With r2SCAN+rVV10, we obtain for a shorted FeCAP made of (001)-oriented Pca21 Hf0.5Zr0.5O2 and Mo(110) electrodes (8 cation planes thick, ordered alloy, bcc Mo strained to fit the film, abrupt single-domain model, polarization counted from cubic fluorite, with Zn in place of all the outermost cations and 1 O removed for each outermost cation at its top interface, polarized away from the top interface, at the interface that the polarization points toward) (remark: not checked against measurements; the film reconstructed here) an areal density of contacts between oxygen in the film and molybdenum in the electrode of 11.4 per nm², a shortest O(film)–Mo(electrode) distance of 2.10 Å, an interatomic distance averaged over O(film)···Mo(electrode) contacts of 2.17 Å, an areal density of contacts between hafnium in the film and molybdenum in the electrode of 13.9 per nm², a shortest Hf(film)–Mo(electrode) distance of 2.79 Å and an interatomic distance averaged over Hf(film)···Mo(electrode) contacts of 3.29 Å.